Within DD-PBE0 on HSE06 geometries, iron at the hafnium position in monoclinic hafnium dioxide (P2_1/c, No. 14) (charge -2, spin 2, about C1 symmetry, nucleus: Hf with 7 O at 1.96 to 2.29 Å, 3.85 Å from the atom with the most spin) (remark: hardly checked against measurements for such a metal; the isotropic part lacks core polarization) is found to have a ¹⁷⁷Hf isotropic hyperfine parameter a_iso of 2.76 MHz and a ¹⁷⁷Hf dipolar HFC A_dip (A∥ = A_iso + 2A_dip) of 0.15 MHz. Within DD-PBE0 on HSE06 geometries, titanium at the hafnium position in ordered Hf0.5Zr0.5O2 (Pc, No. 7) (polar orthorhombic phase, Hf and Zr in alternate (001) planes, charge +1, spin 1/2, about C1 symmetry, nucleus: Hf with 7 O at 2.09 to 2.24 Å, 2.13 Å from the atom with the most spin) (remark: hardly checked against measurements for such a metal; a lower, rearranged state exists; the isotropic part lacks core polarization) is found to have a ¹⁷⁷Hf isotropic hyperfine parameter a_iso of -16.2 MHz and a ¹⁷⁷Hf dipolar HFC A_dip (A∥ = A_iso + 2A_dip) of -0.46 MHz. Within PBEsol on HSE06 geometries, a hafnium monovacancy in hafnon (hafnium orthosilicate) (charge +2, spin 1, about C2 symmetry, nucleus: Hf with 8 O at 2.11 to 2.29 Å, 4.23 Å from the atom with the most spin, mean of 2 alike) (remark: the state is in doubt; the isotropic part lacks core polarization) is found to have a ¹⁷⁷Hf isotropic hyperfine parameter a_iso of -0.79 MHz and a ¹⁷⁷Hf dipolar HFC A_dip (A∥ = A_iso + 2A_dip) of 0.09 MHz. Within PBEsol on HSE06 geometries, a pair made of an oxygen monovacancy and hafnium at the silicon position in quartz (silicon dioxide) (P3_221, No. 154) (charge -1, spin 1/2, about C1 symmetry, nucleus: Hf with 3 O at 1.96 to 1.97 Å and 1 Si at 2.62 Å, part of the defect and with the most spin) (remark: hardly checked against measurements for such a metal; a lower, rearranged state exists; the orbital term is left out, and may be large; the isotropic part lacks core polarization) is found to have a ¹⁷⁷Hf isotropic hyperfine parameter a_iso of 40.9 MHz and a ¹⁷⁷Hf dipolar HFC A_dip (A∥ = A_iso + 2A_dip) of 18.7 MHz.